First-principles data

With Band-to-band tunnelling model with HSE06 gap and PBE momentum matrix elements, we obtain for a 10 µm thick 3C-SiC layer doped at 3.5 × 10¹⁵ cm⁻³ (remark: an upper limit) a log₁₀ of the tunnelling current density J_t at the breakdown voltage of -20 A/cm².
With band-to-band tunnelling in the simulated diode, from HSE06-matched PBE bands, we obtain for InP (thickness 1.4 µm, doping 2e16 cm⁻³) a log₁₀ of the tunnelling current density J_t at the breakdown voltage of -10.5 A/cm².
With VASP (PBE), we obtain for a 20 µm thick 3C-BN layer doped at 6 × 10¹⁵ cm⁻³ (remark: an upper limit) a log₁₀ of the tunnelling current density J_t at the breakdown voltage of -20 A/cm².
Calculations on a 0.95-µm-thick AlGaAs2 layer doped at 1 × 10¹⁵ cm⁻³ with VASP (mBJ) (remark: an upper limit) yield a log₁₀ of the tunnelling current density J_t at the breakdown voltage of -20 A/cm².
Calculations on a 1.2-µm-thick AlAs layer doped at 2 × 10¹⁵ cm⁻³ with VASP (mBJ) (remark: an upper limit) yield a log₁₀ of the tunnelling current density J_t at the breakdown voltage of -20 A/cm².
Calculations on a 0.6-µm-thick Al3InP4 layer doped at 1 × 10¹⁵ cm⁻³ with VASP (mBJ) (remark: an upper limit) yield a log₁₀ of the tunnelling current density J_t at the breakdown voltage of -20 A/cm².
Calculations on a 10 µm thick 3C-GaN layer doped at 7 × 10¹⁵ cm⁻³ with Band-to-band tunnelling model with HSE06 gap and PBE momentum matrix elements (remark: an upper limit) yield a log₁₀ of the tunnelling current density J_t at the breakdown voltage of -20 A/cm².
With band-to-band tunnelling in the simulated diode, from HSE06-matched PBE bands, we obtain for a 0.5-µm-thick AlGa2InAs4 layer doped at 1 × 10¹⁵ cm⁻³ a log₁₀ of the tunnelling current density J_t at the breakdown voltage of -8.67 A/cm².
Calculations on a 1.15-µm-thick Al2Ga2As3P layer doped at 1 × 10¹⁵ cm⁻³ with VASP (mBJ) (remark: an upper limit) yield a log₁₀ of the tunnelling current density J_t at the breakdown voltage of -20 A/cm².